Relaxed structures from a DFT study of the reaction GeH3SiH3(g) → GeH2SiH3* + H* (dissociative adsorption; GeH2SiH3 goes to the Si adatom and H to the Si rest atom) at an adatom and the nearest rest atom (bare Si and bare Si) on clean Si(111)-2×2 with adatoms

They can include metastable forms and reference structures, such as a clean host or a free molecule. Learned potentials proposed many of the starting structures, and made any amorphous part.

A slab (GeH18Si100), relaxed in r2SCAN+rVV10 with the first 36 atoms held:
119
Lattice="13.3149 0 0 6.6575 11.5311 0 0 0 30" pbc="T T F"
H 0 0 6
H 6.657 0 6
H 3.329 1.922 6
H 9.986 1.922 6
H 6.658 3.844 6
H 13.315 3.844 6
H 3.329 5.766 6
H 9.986 5.766 6
H 6.657 7.687 6
H 13.315 7.687 6
H 9.986 9.609 6
H 16.644 9.609 6
Si 0 0 7.49
Si 6.657 0 7.49
Si 3.329 1.922 7.49
Si 9.986 1.922 7.49
Si 6.658 3.844 7.49
Si 13.315 3.844 7.49
Si 3.329 5.766 7.49
Si 9.986 5.766 7.49
Si 6.657 7.687 7.49
Si 13.315 7.687 7.49
Si 9.986 9.609 7.49
Si 16.644 9.609 7.49
Si 2.219 0 8.275
Si 8.877 0 8.275
Si 5.548 1.922 8.275
Si 12.205 1.922 8.275
Si 2.219 3.844 8.275
Si 8.877 3.844 8.275
Si 5.548 5.766 8.275
Si 12.205 5.766 8.275
Si 8.877 7.687 8.275
Si 15.534 7.687 8.275
Si 5.548 9.609 8.275
Si 12.205 9.609 8.275
Si 2.215 0.006 10.637
Si 5.547 1.922 10.589
Si 12.212 1.921 10.636
Si 2.215 3.837 10.637
Si 8.872 3.85 10.637
Si 5.554 5.765 10.637
Si 12.205 5.765 10.589
Si 8.872 7.681 10.637
Si 15.53 7.694 10.637
Si 5.548 9.608 10.589
Si 12.213 9.61 10.637
Si 15.53 11.524 10.637
Si 4.45 0.021 11.394
Si 7.742 1.921 11.395
Si 4.45 3.823 11.395
Si 11.108 3.863 11.392
Si 14.401 5.765 11.395
Si 4.449 7.707 11.395
Si 11.108 7.667 11.393
Si 7.743 9.609 11.394
Si 17.765 11.509 11.393
Si 1.109 1.921 11.46
Si 7.766 5.765 11.459
Si 14.424 9.608 11.461
Si 4.475 0.065 13.748
Si 7.689 1.921 13.748
Si 4.475 3.776 13.748
Si 11.133 3.909 13.745
Si 14.347 5.765 13.749
Si 11.134 7.62 13.745
Si 17.789 7.753 13.749
Si 7.689 9.609 13.747
Si 17.79 11.462 13.746
Si 14.422 1.921 13.837
Si 7.765 5.766 13.834
Si 14.423 9.608 13.837
Si 9.986 1.919 14.168
Si 3.328 5.764 14.176
Si 9.985 9.607 14.172
Si 9.978 5.765 14.65
Si 13.316 0.005 14.658
Si 3.319 1.921 14.656
Si 6.66 3.85 14.657
Si 13.316 3.837 14.657
Si 6.659 7.681 14.655
Si 13.317 7.692 14.658
Si 16.634 9.609 14.659
Si 13.317 11.524 14.656
Si 9.983 1.923 16.441
Si 9.984 9.619 16.445
Si 16.64 5.77 16.451
Si 10.129 5.768 17.048
Si 6.581 0.126 17.059
Si 3.469 1.924 17.057
Si 6.581 3.718 17.058
Si 13.238 3.972 17.061
Si 13.236 7.561 17.062
Si 6.583 7.813 17.057
Si 16.788 9.612 17.062
Si 19.895 11.404 17.061
Si 8.929 0.099 17.572
Si 12.092 1.923 17.57
Si 8.929 3.75 17.566
Si 15.586 3.941 17.573
Si 5.438 5.766 17.575
Si 15.585 7.594 17.574
Si 8.93 7.785 17.562
Si 12.092 9.61 17.573
Si 8.928 11.438 17.572
Si 5.542 1.921 18.171
Si 12.194 5.766 18.179
Si 5.547 9.606 18.179
Si 9.981 1.93 18.846
Si 3.329 5.766 18.855
Si 9.98 9.603 18.853
H 8.103 5.926 19.528
H 6.98 2.834 21.001
Si 7.827 5.956 20.992
H 6.488 6.564 21.19
H 8.856 6.805 21.641
H 9.309 3.194 21.76
Ge 7.884 3.744 21.827
H 7.433 3.709 23.284

A slab (GeH18Si100), relaxed in r2SCAN+rVV10 with the first 36 atoms held:
119
Lattice="13.3149 0 0 6.6575 11.5311 0 0 0 30" pbc="T T F"
H 0 0 6
H 6.657 0 6
H 3.329 1.922 6
H 9.986 1.922 6
H 6.658 3.844 6
H 13.315 3.844 6
H 3.329 5.766 6
H 9.986 5.766 6
H 6.657 7.687 6
H 13.315 7.687 6
H 9.986 9.609 6
H 16.644 9.609 6
Si 0 0 7.49
Si 6.657 0 7.49
Si 3.329 1.922 7.49
Si 9.986 1.922 7.49
Si 6.658 3.844 7.49
Si 13.315 3.844 7.49
Si 3.329 5.766 7.49
Si 9.986 5.766 7.49
Si 6.657 7.687 7.49
Si 13.315 7.687 7.49
Si 9.986 9.609 7.49
Si 16.644 9.609 7.49
Si 2.219 0 8.275
Si 8.877 0 8.275
Si 5.548 1.922 8.275
Si 12.205 1.922 8.275
Si 2.219 3.844 8.275
Si 8.877 3.844 8.275
Si 5.548 5.766 8.275
Si 12.205 5.766 8.275
Si 8.877 7.687 8.275
Si 15.534 7.687 8.275
Si 5.548 9.609 8.275
Si 12.205 9.609 8.275
Si 2.215 0.006 10.637
Si 5.548 1.922 10.589
Si 12.213 1.921 10.637
Si 2.215 3.837 10.637
Si 8.873 3.85 10.637
Si 5.555 5.765 10.637
Si 12.205 5.765 10.589
Si 8.872 7.681 10.637
Si 15.53 7.693 10.637
Si 5.548 9.609 10.589
Si 12.213 9.609 10.637
Si 15.53 11.524 10.637
Si 4.45 0.02 11.395
Si 7.743 1.921 11.395
Si 4.45 3.822 11.395
Si 11.108 3.864 11.394
Si 14.401 5.765 11.394
Si 4.45 7.707 11.394
Si 11.107 7.666 11.393
Si 7.743 9.609 11.394
Si 17.765 11.51 11.394
Si 1.11 1.921 11.46
Si 7.767 5.765 11.459
Si 14.424 9.609 11.46
Si 4.476 0.066 13.748
Si 7.689 1.921 13.748
Si 4.476 3.777 13.748
Si 11.133 3.909 13.747
Si 14.347 5.765 13.747
Si 11.133 7.62 13.746
Si 4.476 7.754 13.747
Si 7.69 9.609 13.747
Si 17.792 11.464 13.747
Si 1.109 1.921 13.835
Si 7.766 5.766 13.835
Si 14.423 9.609 13.835
Si 9.986 1.92 14.172
Si 3.328 5.765 14.173
Si 9.985 9.608 14.172
Si 0.004 0.006 14.657
Si 3.32 1.921 14.657
Si 13.318 3.836 14.655
Si 6.661 3.85 14.655
Si 9.978 5.765 14.654
Si 6.661 7.681 14.656
Si 13.317 7.692 14.655
Si 16.636 9.609 14.655
Si 13.318 11.524 14.657
Si 9.985 1.927 16.446
Si 16.641 5.77 16.447
Si 9.986 9.614 16.445
Si 6.585 0.128 17.058
Si 3.475 1.925 17.06
Si 6.583 3.72 17.057
Si 13.242 3.97 17.057
Si 10.132 5.766 17.055
Si 13.241 7.563 17.053
Si 6.582 7.815 17.059
Si 16.788 9.612 17.056
Si 19.897 11.406 17.06
Si 8.931 0.097 17.569
Si 12.094 1.923 17.571
Si 8.93 3.751 17.571
Si 15.589 3.941 17.572
Si 5.436 5.767 17.572
Si 15.586 7.597 17.57
Si 8.932 7.782 17.567
Si 12.095 9.61 17.574
Si 8.932 11.438 17.573
Si 5.549 1.924 18.175
Si 12.205 5.766 18.17
Si 18.859 9.61 18.177
Si 9.984 1.921 18.85
Si 16.641 5.77 18.852
Si 9.985 9.606 18.851
H 14.65 9.919 19.761
H 13.528 7.844 20.295
Si 14.028 9.126 20.857
H 5.328 0.12 21.06
H 10.952 9.527 21.771
Ge 12.239 10.354 21.821
H 15.077 8.836 21.868
H 12.52 10.686 23.284

A slab (GeH18Si100), relaxed in r2SCAN+rVV10 with the first 36 atoms held:
119
Lattice="13.3149 0 0 6.6575 11.5311 0 0 0 30" pbc="T T F"
H 0 0 6
H 6.657 0 6
H 3.329 1.922 6
H 9.986 1.922 6
H 6.658 3.844 6
H 13.315 3.844 6
H 3.329 5.766 6
H 9.986 5.766 6
H 6.657 7.687 6
H 13.315 7.687 6
H 9.986 9.609 6
H 16.644 9.609 6
Si 0 0 7.49
Si 6.657 0 7.49
Si 3.329 1.922 7.49
Si 9.986 1.922 7.49
Si 6.658 3.844 7.49
Si 13.315 3.844 7.49
Si 3.329 5.766 7.49
Si 9.986 5.766 7.49
Si 6.657 7.687 7.49
Si 13.315 7.687 7.49
Si 9.986 9.609 7.49
Si 16.644 9.609 7.49
Si 2.219 0 8.275
Si 8.877 0 8.275
Si 5.548 1.922 8.275
Si 12.205 1.922 8.275
Si 2.219 3.844 8.275
Si 8.877 3.844 8.275
Si 5.548 5.766 8.275
Si 12.205 5.766 8.275
Si 8.877 7.687 8.275
Si 15.534 7.687 8.275
Si 5.548 9.609 8.275
Si 12.205 9.609 8.275
Si 2.215 0.007 10.637
Si 5.548 1.922 10.589
Si 12.212 1.922 10.636
Si 2.215 3.837 10.637
Si 8.873 3.85 10.637
Si 5.555 5.766 10.637
Si 12.206 5.765 10.588
Si 8.874 7.682 10.636
Si 15.531 7.693 10.636
Si 5.548 9.609 10.589
Si 12.213 9.609 10.637
Si 15.53 11.525 10.637
Si 4.45 0.021 11.395
Si 7.743 1.922 11.395
Si 4.45 3.823 11.395
Si 11.108 3.864 11.395
Si 14.401 5.765 11.395
Si 4.45 7.708 11.395
Si 11.108 7.666 11.394
Si 7.743 9.609 11.394
Si 17.765 11.51 11.394
Si 14.423 1.922 11.459
Si 7.768 5.768 11.457
Si 14.426 9.608 11.459
Si 4.476 0.065 13.748
Si 7.692 1.922 13.748
Si 4.476 3.778 13.748
Si 11.134 3.909 13.748
Si 14.348 5.766 13.748
Si 11.135 7.621 13.747
Si 4.476 7.754 13.748
Si 7.691 9.61 13.747
Si 17.792 11.464 13.747
Si 14.421 1.922 13.834
Si 7.769 5.77 13.833
Si 14.426 9.607 13.834
Si 9.988 1.921 14.177
Si 3.329 5.766 14.178
Si 9.986 9.608 14.176
Si 6.664 3.855 14.648
Si 0.003 0.006 14.658
Si 3.317 1.922 14.651
Si 13.318 3.838 14.659
Si 9.98 5.765 14.657
Si 6.661 7.682 14.657
Si 13.319 7.694 14.658
Si 16.637 9.609 14.658
Si 13.32 11.522 14.652
Si 9.984 9.613 16.45
Si 9.985 1.926 16.451
Si 16.637 5.77 16.452
Si 3.461 1.925 17.048
Si 6.59 3.734 17.045
Si 6.59 0.117 17.05
Si 13.239 3.974 17.063
Si 10.135 5.768 17.06
Si 13.239 7.562 17.062
Si 6.582 7.819 17.06
Si 16.792 9.613 17.061
Si 19.896 11.405 17.061
Si 8.933 0.096 17.58
Si 12.095 1.924 17.575
Si 8.933 3.752 17.576
Si 15.586 3.942 17.581
Si 5.435 5.771 17.576
Si 15.586 7.598 17.575
Si 8.93 7.783 17.573
Si 12.093 9.609 17.578
Si 8.928 11.437 17.577
Si 5.549 1.928 18.119
Si 12.204 5.768 18.183
Si 18.862 9.611 18.183
Si 9.983 1.921 18.857
Si 3.328 5.767 18.857
Si 9.984 9.61 18.856
H 3.291 1.414 20.503
H 12.97 11.137 20.493
H 4.53 3.43 21.024
H 7.503 1.69 21.065
Si 4.294 2.019 21.42
Ge 6.326 0.797 21.452
H 3.704 2.018 22.789
H 6.607 0.244 22.855
